Computed values

We ran PBEsol on HSE06 geometries on aluminum incorporated on the indium sublattice (AlIn) in bixbyite In2O3 (Ia-3) (charge +1, spin 1/2, on the In site with 6 O at a mean 2.19 Å, about C2 symmetry, nucleus: In with 6 O at 2.12 to 2.34 Å, 2.34 Å from the atom with the most spin, mean of 2 alike) and found that its NQCC of ¹¹⁵In is 204 MHz and its atomic spin population (Voronoi partitioning) is -0.003 electrons.

When a zinc antisite on the gallium site neighboring aluminum incorporated on the gallium sublattice (ZnGa–AlGa) in InGaZnO4 (P2/m) (Ga and Zn ordered in rows, charge 0, spin 1/2, about Cs symmetry, nucleus: In with 6 O at 2.15 to 2.27 Å, 3.12 Å from the atom with the most spin) is calculated with PBEsol on HSE06 geometries, the NQCC of ¹¹⁵In is 192 MHz and the atomic spin population (Voronoi partitioning) is -0.001 electrons.